DFT results

Calculations on AgSnO₅As (C2/c) (for T = 300 K) with r²SCAN yield a frequency below which heat is carried (50%) of 60 cm-1 and a frequency below which heat is carried (90%) of 251 cm-1.
Calculations on beryllium phosphide (Be₃P₂) (P4₂/nmc) (for T = 300 K) with r²SCAN yield a frequency below which heat is carried (50%) of 111 cm-1 and a frequency below which heat is carried (90%) of 210 cm-1.
With r²SCAN+U, we obtain for NiSr₄O₆ (R3̄c) (for T = 600 K) a frequency below which heat is carried (50%) of 61 cm-1 and a frequency below which heat is carried (90%) of 209 cm-1.
With r²SCAN+rVV10, we obtain for Pb₂Cs₂O₃ (I2₁3) (for T = 300 K) a frequency below which heat is carried (50%) of 20 cm-1 and a frequency below which heat is carried (90%) of 51 cm-1.
Calculations on IrIn3 (Pnma) (at 600 K) with r²SCAN yield a frequency below which heat is carried (50%) of 36 cm-1 and a frequency below which heat is carried (90%) of 96 cm-1.
With r²SCAN+rVV10, we obtain for MgCaSrAsP (Cmc2₁) (for T = 300 K) a frequency below which heat is carried (50%) of 51 cm-1 and a frequency below which heat is carried (90%) of 136 cm-1.
With r²SCAN, we obtain for Mg2ZnRuO6 (R3) (at 600 K) a frequency below which heat is carried (50%) of 63 cm-1 and a frequency below which heat is carried (90%) of 247 cm-1.
Calculations on In2Se2S (C2/m) (at 300 K) with r²SCAN+rVV10 yield a frequency below which heat is carried (50%) of 32 cm-1 and a frequency below which heat is carried (90%) of 74 cm-1.
With r²SCAN, we obtain for CsNa3Li12Ge4O16 (I4/m) (at 300 K) a frequency below which heat is carried (50%) of 44 cm-1 and a frequency below which heat is carried (90%) of 282 cm-1.
With r²SCAN+U, we obtain for Ru₂NiSr₆O₁₂ (C2/m) (for T = 300 K) a frequency below which heat is carried (50%) of 57 cm-1 and a frequency below which heat is carried (90%) of 208 cm-1.
Calculations on Ge4SeS3 (P-1) (at 300 K) with r²SCAN+rVV10 yield a frequency below which heat is carried (50%) of 48 cm-1 and a frequency below which heat is carried (90%) of 103 cm-1.
Calculations on Cr₄InNiSe₈ (F4̄3m) (for T = 600 K) with r²SCAN yield a frequency below which heat is carried (50%) of 44 cm-1 and a frequency below which heat is carried (90%) of 110 cm-1.
Calculations on Al₅C₃N (P6₃/mmc) (for T = 300 K) with r²SCAN yield a frequency below which heat is carried (50%) of 154 cm-1 and a frequency below which heat is carried (90%) of 392 cm-1.
Calculations on Sm₄Si₂O₇S₃ (I4₁/amd) (for T = 300 K) with r²SCAN yield a frequency below which heat is carried (50%) of 49 cm-1 and a frequency below which heat is carried (90%) of 175 cm-1.
Calculations on TlNdS2 (R-3m) (at 300 K) with r²SCAN+rVV10 yield a frequency below which heat is carried (50%) of 66 cm-1 and a frequency below which heat is carried (90%) of 133 cm-1.
With r²SCAN, we obtain for iridium(III) sulfide (Ir₂S₃) (Pbcn) (for T = 300 K) a frequency below which heat is carried (50%) of 82 cm-1 and a frequency below which heat is carried (90%) of 125 cm-1.